According to r²SCAN on r²SCAN+rVV10 geometries, a surface O atom (bonded to O and 3 Hf; 2.2 Å below the adsorbate-free surface's top heavy atom; one of 2 alike) beside reacted ClF3 (split into ClF2 (on Hf) and F (on Hf)) on HfO$_{2}$(-111) (monoclinic, hydroxylated, 2.3 terminal OH nm⁻² + 2.3 bridging OH nm⁻²) (coverage 0.76 per nm²) (remark: other products may be lower; less sure, as electrons probably drifted into a level that the hole pulls down) has a Bader charge of O (with the core hole, counting its charge) of -0.42 e.
At the r2SCAN meta-GGA level, the Hf-Mg pair ($\mathrm{Hf_{In}}$–$\mathrm{Mg_{Zn}}$) in InGaZnO$_{4}$ (indium gallium zinc oxide) (No. 10) (Ga and Zn ordered in rows, charge +1, on the In site with 6 O at 2.17 to 2.23 Å, atom: O with 1 Ga at 1.88 Å, 1 Mg at 1.98 Å, 1 Zn at 2.01 Å and 1 Hf at 2.33 Å, 2.0 Å from the defect) shows a Bader charge of O (ground state) of -1.38 e and a change in the Bader charge of O (from the perfect crystal) of -0.08 e.
At the r²SCAN on r²SCAN+rVV10 geometries level, an O atom (in O2; bonded to O, and to C of the surface; accepting an H bond from O) of reacted O2 (turned into CH3O2 (with CH3 from the slab, on Si)) on trimethylsilylated α-cristobalite SiO$_{2}$(101) (2.4 OSiMe3/nm², 2.4 OH/nm²) (coverage 0.61 per nm²) (remark: one of several forms of this termination; other products may be lower) shows a Bader charge of O (ground state) of -0.62 e.
According to r2SCAN meta-GGA, the F-N pair ($\mathrm{F_{O}}$–$\mathrm{N_{O}}$) in anatase titanium(IV) oxide (No. 141) (charge 0) has a Bader charge of O (one atom 4.8 Å from the defect's centre) of -1.15 e and a Bader charge of O (one atom 4.9 Å from the defect's centre) of -1.16 e.
At the r2SCAN meta-GGA level, Ta substituting for Sn ($\mathrm{Ta_{Sn}}$) in cassiterite (tin(IV) oxide) (charge +1) shows a Bader charge of O (mean over 6 atoms 2.0 Å from the defect's centre) of -1.26 e, a Bader charge of Sn (mean over 2 atoms 3.2 Å from the defect's centre) of 2.58 e, a Bader charge of O (mean over 4 atoms 3.6 Å from the defect's centre) of -1.28 e and a Bader charge of Sn (mean over 3 atoms 3.7 Å from the defect's centre) of 2.58 e.
According to r2SCAN meta-GGA, the Mg-Li pair ($\mathrm{Mg_{Zn}}$–$\mathrm{Li_{i}}$) in ZnO (zinc monoxide) (charge +1) has a Bader charge of O (one atom 0.1 Å from the defect's centre) of -1.40 e, a Bader charge of Zn (one atom 2.0 Å from the defect's centre) of 1.24 e, a Bader charge of Zn (mean over 2 atoms 2.1 Å from the defect's centre) of 1.25 e, a Bader charge of O (mean over 4 atoms 3.1 Å from the defect's centre) of -1.30 e, a Bader charge of O (mean over 3 atoms 3.2 Å from the defect's centre) of -1.35 e and a Bader charge of Zn (mean over 3 atoms 3.9 Å from the defect's centre) of 1.25 e.
At the r2SCAN meta-GGA level, Mg on Al's site next to a vacancy of O in alpha-Al2O3 (R-3c) (charge -1, atom: O with 3 Al at 1.81 to 1.92 Å and 1 Mg at 1.96 Å, 2.0 Å from the defect) (remark: the vacancy's electrons may be shared out unevenly) shows a Bader charge of O (ground state) of -1.66 e and a change in the Bader charge of O (from the perfect crystal) of 0.01 e.
According to r²SCAN on r²SCAN+rVV10 geometries, an O atom (in CO2; bonded to C, and to Si of the surface) of reacted CO2 (inserted into a surface Ge-Si bond) on Si0.5Ge0.5(100), with OH on each dimer's Si and H on its Ge, on alternate sides of the row (coverage 0.82 per nm²) (remark: one random arrangement of the alloy; other products may be lower) has a Bader charge of O (ground state) of -1.41 e, a Bader charge of O (with the core hole, counting its charge) of -0.82 e and an adsorbate's gain of Bader electrons with the core hole (which overstates the charge transfer) of 0.41.
At the r²SCAN on r²SCAN+rVV10 geometries level, an O atom (bonded to C, and to Ga of the surface) of intact adsorbed acetic acid on clean GaAs(110) (coverage 0.74 per nm²) (remark: less sure, as electrons probably drifted into a level that the hole pulls down) shows a Bader charge of O (with the core hole, counting its charge) of -0.74 e and an adsorbate's gain of Bader electrons with the core hole (which overstates the charge transfer) of 0.23.
According to r²SCAN on r²SCAN+rVV10 geometries, a surface O atom (bonded to 4 Mg, and to Si of the adsorbate; 0.5 Å above the adsorbate-free surface's top heavy atom) beside the adsorbed product of the step SiMe3(NMe2) → SiMe3* + NMe2* on clean MgO(100) (coverage 0.71 per nm²) (remark: the product may have lower forms) has a Bader charge of O (ground state) of -1.70 e and a Bader charge of O (with the core hole, counting its charge) of -0.98 e.
At the r2SCAN meta-GGA level, O at a vacancy trap site in V (vanadium metal) (No. 229) (O next to 5 V) (remark: run without spin, though r2SCAN would give the crystal moments) shows a Bader charge of O of -1.32 e and a Bader volume of O of 9.3 Å³.
At the r2SCAN meta-GGA level, an added O atom (bonded to 2 Hf at 1.88 to 1.95 Å with an angle of 137°; 4.3 Å into the amorphous HfO2 from the electrode's outer plane) at interstitial O (4.3 Å into the amorphous HfO2 from the electrode's outer plane) in a stack of TiN(001)–amorphous HfO$_{2}$–TiN(001) junction with O added at an areal density of 5.2 nm⁻² (remark: one small model of the interface; the stack has a lower, rebuilt form; includes a wider rearrangement of the stack; atoms move off their sites) shows a Bader charge of O (ground state) of -1.23 e and a gain of electrons on the atom with a core hole (in the bands within about 1 eV of the Fermi level) of 0.00.
According to r2SCAN meta-GGA, Al on Zr's site next to a vacancy of O in HfZrO4 (Pc) (polar orthorhombic phase, Hf and Zr in alternate (001) planes, charge +1, on the O site with 2 Zr at 2.04 to 2.16 Å and 1 Hf at 2.13 Å) has a Bader charge of O (one atom 3.1 Å from the defect's centre) of -1.42 e, a Bader charge of O (mean over 2 atoms 3.2 Å from the defect's centre) of -1.32 e, a Bader charge of Hf (one atom 3.2 Å from the defect's centre) of 2.62 e, a Bader charge of Zr (one atom 3.3 Å from the defect's centre) of 2.63 e, a Bader charge of O (one atom 3.3 Å from the defect's centre) of -1.34 e and a Bader charge of O (one atom 3.4 Å from the defect's centre) of -1.36 e.
At the r2SCAN meta-GGA level, O on N's site at the I2 stacking fault on (0001) in AlN (P63mc) (charge +1) shows a Bader charge of O (on the site nearest the fault plane) of -1.79 e, a distance from O to its nearest atom (on the site nearest the fault plane) of 1.956 Å, a Bader charge of O (far from the fault) of -1.80 e and a distance from O to its nearest atom (far from the fault) of 1.957 Å.
At the r²SCAN on r²SCAN+rVV10 geometries level, an O atom (bonded to C, and to Ru of the surface; one of 3 alike) of intact adsorbed Mo(CO)6 on clean RuAl(110) (coverage 1.00 per nm²) (remark: at best metastable, as a reacted form is lower) shows a Bader charge of O (ground state) of -1.14 e, a Bader charge of O (with the core hole, counting its charge) of -0.76 e, an adsorbate's gain of Bader electrons with the core hole (which overstates the charge transfer) of 0.91 and a range of the initial-state O 1s shifts over the like atoms (highest less lowest) of 0.22 eV.
According to r²SCAN on r²SCAN+rVV10 geometries, an O atom (in C4MoO4; bonded to C; O-C 1.14 Å; one of 2 alike) of reacted Mo(CO)6 (split into C4MoO4 (on Rh) and 2 × CO (on Rh)) on bare Rh(111) surface (coverage 1.01 per nm²) (remark: other products may be lower) has a Bader charge of O (ground state) of -1.11 e and a range of the initial-state O 1s shifts over the like atoms (highest less lowest) of 0.27 eV.